{"compound": "SnGe2", "space_group": "Imma", "system": "(110) surface, 9.9 Å film, hydrogen-capped", "method": "HSE", "remark": "doubtful: it includes the strain energy of another functional's geometry", "γ (relative to bulk and molecular H2) [J m-2]": 0.330}